Calculated properties

Calculations on the gas-phase formation of CoI(CO)$_{3}$ and Al(CH$_{2}$CHCH$_{2}$)I$_{2}$ from Co(CH$_{2}$CHCH$_{2}$)(CO)$_{3}$ and AlI$_{3}$ via ligand exchange with collision-limit rate theory on PBE0-D3(BJ)//ωB97X-D3(BJ) (remark: not checked against measurements; no saddle was found, and the real rate may be far lower; needs a change of spin, so may be far slower; another path, which needs no crossing of spins, may set the rate) yield an upper limit on log10 of the high-pressure limiting rate coefficient in cm³ molecule⁻¹ s⁻¹ for the triplet channel at 100 °C of -11.2, an upper limit on log10 of the high-pressure limiting rate coefficient in cm³ molecule⁻¹ s⁻¹ for the triplet channel at 200 °C of -10.3, an upper limit on log10 of the high-pressure limiting rate coefficient in cm³ molecule⁻¹ s⁻¹ for the triplet channel at 300 °C of -9.9 and an upper limit on log10 of the high-pressure limiting rate coefficient in cm³ molecule⁻¹ s⁻¹ for the triplet channel at 400 °C of -9.7.
Calculations on a loss peak (mostly the O-H stretch of weakly hydrogen-bonded OH bonded to Si; the lower in wavenumber of 2 such) in the infrared difference spectrum (after less before, reacting groups only, field normal to the surface, 20 cm-1 line width) of the step O-HfI3* + H2S → O-HfI2(SH)* + HI (earlier: HfI4 binds at O-H and loses I as HI) on Q³ α-cristobalite SiO$_{2}$(101) surface (4.9 SiOH nm⁻²) (lateral cell size 1.6 nm²) with r²SCAN+rVV10 (remark: such values missed their lab check in r2SCAN+rVV10; the product may have lower forms) yield a ν̃_harm of 3617 1/cm.
With r2SCAN, we obtain for a beryllium-on-silicon substitution neighboring a fluorine-on-carbon substitution in 4H-silicon carbide (space group P6$_{3}$mc) (most stable configuration of each charge state) (remark: not checked against measurements) a charge-state +1 relaxation volume, Fermi level pinned to the valence band edge of 1.6 Å³, a relaxation volume in charge state +1 with the Fermi level at the conduction band minimum of 2.0 Å³, a dΔE_f/dε for (001) in-plane biaxial strain (positive in tension), q = +1, ε$_{F}$ = 0 at the VBM of -61 meV/%, a strain sensitivity of the defect formation energy under [100] uniaxial tensile stress, signed minimum over orientations (q = +1, Fermi level at VBM) of -38 meV/% and a max. dE_f/dε over orientations (uniaxial stress ∥ [100], tensile ε > 0, q = +1, E$_{F}$ = E$_{VBM}$) of 4 meV/%.
With r²SCAN+rVV10, we obtain for one N2 molecule on free-standing graphene with a divacancy (remark: r2SCAN+rVV10 missed its lab check on the few such cases measured; the molecule can also react with the sheet) an adsorption energy at the physisorption minimum (negative for binding) of -0.131 eV.
With LAK on r²SCAN geometries, we obtain for a Ga atom (bonded to 4 O; 3.44 Å from the defect) at interstitial H (charge -1; as H on metal; nearest metals In at 1.8 Å, In at 2.1 Å, Zn at 2.2 Å, Zn at 2.4 Å and Zn at 3.2 Å) in In-Ga-Zn oxide (amorphous, 1:1:4 metal atomic ratio) (remark: such values missed their lab check; a learned potential made the glass; usually not the lowest form at this charge) a ⁷¹Ga quadrupolar coupling constant C_Q of -13.8 MHz.
With HSE06, we obtain for vacant O site in amorphous In–Ti oxide (In:Ti = 5:1) (remark: a learned potential made the glass; probably too shallow; leaves out levels buried in the valence band; some of its traps are shallow in r2SCAN, and may ionise in a larger cell) a site-to-site spread (SD) of the occupied defect Kohn-Sham eigenvalue, charge state 0 of 0.40 eV.
Calculations on the reaction Zr-O + H2 → Zr-H + H-O of one molecule with one Zr-O bond in amorphous phase of Zr$_{2}$Al$_{2}$O$_{7}$ (for one 2.16 Å bond chosen as representative, with 6 O around the Zr under attack and 1 Al plus 2 Zr around the leaving O, at 117° and 125° to the bond) with PBE0-D3(BJ) on r²SCAN+rVV10 geometries (remark: the same calculation in r2SCAN+rVV10 missed its lab check on reaction energies; a learned potential made the glass; other bonds change too; the search is unsure in glasses with a metal; the attacked bond doesn't fully break) yield a reaction energy relative to the gas-phase molecule and the pristine glass (negative = exothermic) of 1.33 eV.
Calculations on the band of the rock of NH2 bonded to two Hf (one mode per cell) at the reacting site after the step N-H* + MoO2Cl2 → N-MoO2Cl* + HCl on aminated m-HfO$_{2}$(001) (bridging NH$_{2}$: 3.8 nm⁻², bridging OH: 3.8 nm⁻²) (lateral cell size 1.1 nm²) with r²SCAN+rVV10 (remark: the product may have lower forms) yield a contrib. of named motion to band of 64 %.
With CCSD(T)//ωB97X-D3(BJ), we obtain for the gas-phase dissociative ionization e⁻ + OsCp2 → OsCp⁺ + Cp + 2 e⁻ (remark: not checked against measurements) a thermodynamic threshold energy at 0 K of 12.90 eV.
Calculations on the reactant complex of the gas-phase protolysis TaHCp2Cl2 + HCl → TaCp2Cl3 + H2 (singlet state) with ωB97M-V//ωB97X-D3(BJ) (remark: not checked against measurements) yield a relative enthalpy ΔH at 298 K (isolated reactants taken as zero) of -35.3 kJ/mol.
Calculations on the reaction Ni(tmeda)Cl2(g) + BH3(g) → Ni(s) + BHCl2(g) + 2 C2H2(g) + 2 HCN(g) + 6 H2(g) (tmeda: tetramethylethylenediamine) with r²SCAN+rVV10//rev-vdW-DF2 (remark: this method missed its lab check, putting depositions too far uphill) yield an E$_{elec}$(products) − E$_{elec}$(reactants) of 10.15 eV, a Gibbs reaction energy at 200 °C, all gases at 1 bar each of 2.27 eV, a Gibbs reaction energy at 300 °C, all gases at 1 bar each of 0.95 eV and a Gibbs reaction energy at 400 °C, all gases at 1 bar each of -0.38 eV.
Calculations on H$_{2}$O$_{2}$* → OOH* + H* on Rh(111) precovered with 11.9 O/nm² (simulation cell of 1.01 nm² in the surface plane) with optB88-vdW//rev-vdW-DF2 (remark: the same calculation in rev-vdW-DF2 missed its lab check on clean surfaces' barriers; the clean surface's value is doubtful) yield a change in transition-state energy from the clean surface, with both energies relative to the gas of 0.63 eV.
With HSE06, we obtain for a regular Si-Si bond near the interface of SiO2 on Si(001) under 1.5% biaxial tension (1.5 Å into the Si from interface 1, at a site bonded to 1 O + 3 Si) (remark: one site in one model) a shortest distance across the site, Si-Si (charge state +2) of 3.70 Å.
With r²SCAN on r²SCAN+rVV10 geometries, we obtain for one He atom in amorphous phase of GeSe$_{2}$ (one amorphous cell, at the diffusion path's bottleneck, nearest atom 2.21 Å from its center in the gas-free matrix, minimum penetrant–matrix distance He–Se 2.81 Å) (remark: not checked against measurements; a learned potential made the glass) an overall permeation barrier along the optimal minimum-energy path (MEP) through the glass, referenced to the isolated gas species of 0.36 eV and a diffusion energy barrier ΔE$_{diff}$ (top of the easiest pathway through the glass, with the lowest-energy site as zero) of 0.34 eV.
With r2SCAN, we obtain for an H atom (neighbours In at 1.85 Å (which has 5 O), Ga at 1.86 Å (4 O); nearest O at 2.35 and 2.60 Å) at interstitial H (charge -1; as H on metal; nearest metals In at 1.9 Å, Ga at 1.9 Å, Zn at 2.6 Å, Ga at 2.8 Å and Zn at 3.1 Å) in In-Ga-Zn oxide (amorphous, 1:4:1 metal atomic ratio) (remark: such values missed their lab check, which had only other elements; a learned potential made the glass; usually not the lowest form at this charge; includes a lasting rearrangement of the glass) a ²H quadrupole coupling constant C_Q of 0.060 MHz and a η$_{Q}$ of 0.13.
Calculations on acetic acid adsorbed on AlN(0001), with OH on three in four of the top Al atoms and H2O on the rest (coverage 1.00 × 10¹⁴ cm⁻², molecular state) with r²SCAN+rVV10 (remark: the slab has an unscreened polarization field; the surface is metastable, as it has a lower form; at best metastable, as a reacted form is lower in r2SCAN+rVV10) yield a net QTAIM charge of the adsorbate of -0.03 e and a vacuum level shift ΔE$_{vac}$ due to adsorption of -0.42 eV.
Calculations on a KNbO$_{3}$(001) thin-film capacitor (polar tetragonal P4mm phase) with Ru-terminated RuAl(001) electrodes at zero bias (short circuit) (16 cation-plane slab terminated by NbO$_{2}$ at the bottom and KO at the top, RuAl electrodes (CsCl structure type) strained in-plane to the film, abrupt interfaces, single-domain polarization) with r²SCAN+rVV10 (remark: not checked against measurements; the electrode is strained by up to 5.8%; carriers spilled into the film in r2SCAN+rVV10, so barriers and fields reflect a pinned band edge, not the interface) yield a top-electrode bias that makes the up and down polarization states degenerate, to first order of -0.14 V.
Calculations on an F atom (in F4W; bonded to W, and to Zn of the surface) of the adsorbed product of the step WF5* → WF4* + F* (earlier: WF6 dissociates at its bond to F) on bare w-ZnO(10$\bar{1}$0) (0.75 nm⁻² coverage) with HSE06 ΔSCF on r²SCAN+rVV10 geometries (remark: its lab check passed, but had no case like this; the product may have lower forms; less sure, as electrons probably drifted into a level that the hole pulls down) yield a F 1s core-level binding energy (CLBE, from the surface's pre-adsorption vacuum level, aligned to one measured peak) of 690.27 eV.
Calculations on an N atom (in C4H12N2Ti; bonded to 2 C and Ti, and to Mo of the surface) of the adsorbed product of the step Ti(NMe2)3* → Ti(NMe2)2* + NMe2* (earlier: Ti(NMe2)4 dissociates at its bond to NMe2) on adsorbate-free Mo (110) facet (0.89 nm⁻² coverage) with PBEsol ΔSCF on r²SCAN+rVV10 geometries (remark: not checked against measurements; the product may have lower forms) yield a N 1s binding energy shift with respect to N bound to 2 C and one Ti in gas-phase TDMAT (work function of the adsorbate-free surface added) of 0.44 eV.
With harmonic transition-state theory on RPBE//rev-vdW-DF2, we obtain for the reaction AlH2(EtCp)* → AlH(EtCp)* + H* on Al-terminated NiAl(100) (remark: an adsorbate's ring lies on the surface, and has nearly left its metal) a base-10 logarithm of the forward reaction rate constant in s⁻¹ at 200 °C of 6.9, a base-10 logarithm of the forward reaction rate constant in s⁻¹ at 300 °C of 8.0, a base-10 logarithm of the forward reaction rate constant in s⁻¹ at 400 °C of 8.9 and a common logarithm of the rate constant of the back reaction in s⁻¹ per site, at 300 °C and unit coverages of 6.7.
Calculations on the post-reactive complex for Ta(CH$_{3}$O)$_{5}$ + SiH$_{4}$ → Ta(CH$_{3}$O)$_{4}$(SiH$_{3}$) + CH$_{3}$OH (silylation, gas phase) (singlet state) with r²SCAN-D4//ωB97X-D3(BJ) (remark: not checked against measurements) yield a relative enthalpy ΔH at 298 K (isolated reactants taken as zero) of 79.4 kJ/mol.
Calculations on gaseous CBr (name: bromomethylidyne radical) with G0W0@ωB97X-D3(BJ)//ωB97X-D3(BJ) (remark: not checked against measurements) yield an electron binding energy of occupied level 1, numbered downward from the highest with degenerate levels taken together of 9.1 eV, an electron binding energy of occupied level 2, numbered downward from the highest with degenerate levels taken together of 11.8 eV, an electron binding energy of occupied level 3, numbered downward from the highest with degenerate levels taken together of 12.5 eV, an electron binding energy of occupied level 4, numbered downward from the highest with degenerate levels taken together of 12.5 eV, an electron binding energy of occupied level 5, numbered downward from the highest with degenerate levels taken together of 12.9 eV and an electron binding energy of occupied level 6, numbered downward from the highest with degenerate levels taken together of 13.4 eV.
With rev-vdW-DF2, we obtain for the splitting of surface-bound SiH$_{2}$Cl$_{2}$ into surface-bound SiH$_{2}$Cl and Cl on the Co/Si-terminated (100) face of CoSi already carrying 3.4 CH$_{2}$CHCH$_{2}$ adsorbates per square nanometer (simulation cell of 1.17 nm² in the surface plane) (remark: the saddle has no imaginary mode on a rigid slab; the layer rearranges into a higher form than its reference, and a lower one may exist) a breaking Si-Cl bond distance at the TS of 3.07 Å, a net charge on the adsorbate at the saddle point (Bader partitioning) of -0.61 e and a ΔE$_{ZPE}$‡ for the forward reaction of 0.01 eV.
With HSE06, we obtain for ferroelectric orthorhombic Hf$_{0.5}$Zr$_{0.5}$O$_{2}$ (space group Pca21) with 3.12% of the anion sites occupied by N and 3.12% by F (zero pressure, one Hf$_{16}$Zr$_{16}$O$_{60}$N$_{2}$F$_{2}$ SQS) a mean strain-clamped static permittivity, electronic plus ionic of 22.3, an ε$_{11}$^S (static, a = long axis) of 19.6, a constant-strain static dielectric constant, b-axis component of 23.3 and a κ along the polar axis c (static, fixed strain) of 24.0.